{"compound": "a-InZnO (In:Zn = 2:1)", "system": "In atom (bonded to 4 O at 2.03 to 2.15 Å), pristine structure from quench run 8", "method": "HSE06 on r2SCAN geometries", "remark": "such values missed their lab check, which had only other elements; a learned potential made the glass", "¹¹⁵In quadrupolar coupling constant C_Q [MHz]": -352}
{"compound": "amorphous multicomponent oxide with In, Ga and Zn cations in a mole ratio of 1:3:6", "system": "In atom (bonded to 5 O; 2.97 Å from the defect) at interstitial H (charge +1; as a hydroxyl; nearest metals Ga at 2.5 Å, Zn at 2.6 Å, In at 3.0 Å, Zn at 3.0 Å and Zn at 3.1 Å)", "method": "DFT-r2SCAN", "remark": "such values missed their lab check, which had only other elements; a learned potential made the glass", "¹¹⁵In quadrupolar coupling constant C_Q [MHz]": 461, "electric field gradient asymmetry parameter": 0.28}